{"formula": "H2O(ads) → OH(ads) + H(ads) on acetylacetonate-covered Ir(111) (3.1 ligands/nm²)", "case": "1.61 nm² cell, acac: acetylacetonate", "xc": "optB88-vdW//rev-vdW-DF2", "remark": "the same calculation in rev-vdW-DF2 missed its lab check on clean surfaces' barriers; the layer has a lower arrangement that the search missed; the barrier may be too high, as the path starts above the reactants' lowest state; counts from the reactant's rearranged layer; the top may be too high, as its layer is in a higher form than the reactant's; the search may have missed a lower arrangement of the layer; any barrier to entering the layer is left out", "E_TS − E(gas-phase reactant) [eV]": -0.04}